Simulation summary

| Formula | Symmetry | System | Method | Result |
|---|---|---|---|---|
| thortveitite-type Mg2As2O7 | C2/m | +3% biaxial strain in the (010) plane, other dimensions held | PBE | mean distance to the nearest neighbour 1.785 Å; shortest distance from O to its first shell of neighbours 1.703 Å; longest distance from O to its first shell of neighbours 1.752 Å |
| TiSi2 | Cmcm | with the lattice vectors of HfSi2 | PBE | mean distance to the nearest neighbour 2.582 Å; mean distance from the Ti site to its 10 nearest neighbours 2.793 Å |